First-principles data

According to DFT-r2SCAN, SrMgAgZn (space group R3m) has a plasma frequency of 5.54 eV, a rms Fermi velocity of 7.65 ×10⁵ m/s, a resistivity times mean free path of 13.5 ×10⁻¹⁶ Ω m², a lowest plasma frequency of 4.34 eV, a highest plasma frequency of 6.05 eV and a resistivity times mean free path along best axis of 11.9 ×10⁻¹⁶ Ω m².
According to DFT-r2SCAN, Au2PdGa (space group Fmmm) has a plasma frequency of 5.39 eV, a rms Fermi velocity of 7.80 ×10⁵ m/s, a resistivity times mean free path of 14.0 ×10⁻¹⁶ Ω m², a lowest plasma frequency of 4.81 eV, a highest plasma frequency of 6.34 eV and a resistivity times mean free path along best axis of 11.0 ×10⁻¹⁶ Ω m².
According to DFT-r2SCAN, MgZrNiIr (space group F-43m) has a plasma frequency of 5.35 eV, a rms Fermi velocity of 5.44 ×10⁵ m/s and a resistivity times mean free path of 9.66 ×10⁻¹⁶ Ω m².
According to DFT-r2SCAN, BaNbRhAs2 (space group I-4m2) has a plasma frequency of 1.93 eV, a rms Fermi velocity of 2.42 ×10⁵ m/s, a resistivity times mean free path of 33.8 ×10⁻¹⁶ Ω m², a lowest plasma frequency of 1.31 eV, a highest plasma frequency of 2.17 eV and a resistivity times mean free path along best axis of 27.9 ×10⁻¹⁶ Ω m².
According to DFT-r2SCAN, ThAu2Ge2 (space group I4/mmm) has a plasma frequency of 3.95 eV, a rms Fermi velocity of 6.25 ×10⁵ m/s, a resistivity times mean free path of 20.7 ×10⁻¹⁶ Ω m², a lowest plasma frequency of 3.46 eV, a highest plasma frequency of 4.17 eV and a resistivity times mean free path along best axis of 18.5 ×10⁻¹⁶ Ω m².
At the DFT-r2SCAN level, Ca4RhPd (space group C2/c) shows a plasma frequency of 2.88 eV, a rms Fermi velocity of 4.38 ×10⁵ m/s, a resistivity times mean free path of 27.3 ×10⁻¹⁶ Ω m², a lowest plasma frequency of 2.38 eV, a highest plasma frequency of 3.55 eV and a resistivity times mean free path along best axis of 19.1 ×10⁻¹⁶ Ω m².
At the DFT-r2SCAN level, ScCoGe2 (space group Pbam) shows a plasma frequency of 1.39 eV, a rms Fermi velocity of 1.78 ×10⁵ m/s, a resistivity times mean free path of 49.0 ×10⁻¹⁶ Ω m², a lowest plasma frequency of 1.18 eV, a highest plasma frequency of 1.59 eV and a resistivity times mean free path along best axis of 38.6 ×10⁻¹⁶ Ω m².
At the DFT-r2SCAN level, Sr3Ir4Zn2 (space group C2/m) shows a plasma frequency of 2.34 eV, a rms Fermi velocity of 2.65 ×10⁵ m/s, a resistivity times mean free path of 28.6 ×10⁻¹⁶ Ω m², a lowest plasma frequency of 1.69 eV, a highest plasma frequency of 2.68 eV and a resistivity times mean free path along best axis of 20.7 ×10⁻¹⁶ Ω m².
According to DFT-r2SCAN, Ti4Nb2In3 (space group C2/m) has a plasma frequency of 1.89 eV, a rms Fermi velocity of 1.95 ×10⁵ m/s, a resistivity times mean free path of 29.3 ×10⁻¹⁶ Ω m², a lowest plasma frequency of 1.46 eV, a highest plasma frequency of 2.38 eV and a resistivity times mean free path along best axis of 19.7 ×10⁻¹⁶ Ω m².
According to r2SCAN+rVV10, CrTaS4 (space group P2/m) has a plasma frequency of 0.50 eV, a rms Fermi velocity of 2.20 ×10⁵ m/s, a resistivity times mean free path of 475 ×10⁻¹⁶ Ω m², a lowest plasma frequency of 0.23 eV, a highest plasma frequency of 0.73 eV and a resistivity times mean free path along best axis of 262 ×10⁻¹⁶ Ω m².
At the DFT-r2SCAN level, Sr2RhGe2 (space group C2/m) shows a plasma frequency of 2.53 eV, a rms Fermi velocity of 3.90 ×10⁵ m/s, a resistivity times mean free path of 31.8 ×10⁻¹⁶ Ω m², a lowest plasma frequency of 1.63 eV, a highest plasma frequency of 3.44 eV and a resistivity times mean free path along best axis of 17.6 ×10⁻¹⁶ Ω m².
At the DFT-r2SCAN level, Ta4BSe5 (space group C2/m) shows a plasma frequency of 2.30 eV, a rms Fermi velocity of 4.29 ×10⁵ m/s, a resistivity times mean free path of 45.5 ×10⁻¹⁶ Ω m², a lowest plasma frequency of 0.80 eV, a highest plasma frequency of 3.65 eV and a resistivity times mean free path along best axis of 20.3 ×10⁻¹⁶ Ω m².